## ordered Sr₀.₂₅Ca₀.₇₅S in #123, uniaxially strained by +0.75% along [110]
r2SCAN meta-GGA results
a-axis length: 4.114 Å
lattice parameter c: 11.55 Å
crystal density: 2.855 g/cm^3
average nearest-neighbour interatomic distance: 2.842 Å
distance from calcium to the closest atom in its first coordination shell: 2.812 Å
longest Ca–neighbour distance in the first coordination sphere: 2.940 Å

## Zn₂Pt₂Ge in #164
r2SCAN meta-GGA results
enthalpy of formation: -0.4 eV/atom

## CaGe₂Zn₂ in #139, with the lattice vectors of CaCu₂Zn₂
DFT (PBEsol) results
D(E) averaged from about 0.2 eV below to about 0.2 eV above E_F: 0.369 states/eV per atom
directionally averaged bare plasma frequency: 4.937 eV
ħω_p,ab: 4.790 eV
Drude plasma energy ħω_p along the c axis: 5.218 eV
ρ_0λ averaged over transport directions: 13.98 10⁻¹⁶ Ω m²
in-plane ρλ product: 16.30 10⁻¹⁶ Ω m²

## BaSbAsO6 in P312
PET-OMAD-S+D3(BJ) (machine-learned potential) results
modulus of rigidity (Hill average): 46.49 GPa
aggregate Young's modulus Y (VRH): 121.4 GPa
single-crystal elastic constant C11: 220.2 GPa
single-crystal elastic constant C12: 101.5 GPa
single-crystal elastic constant C13: 57.10 GPa
single-crystal elastic constant C33: 122.7 GPa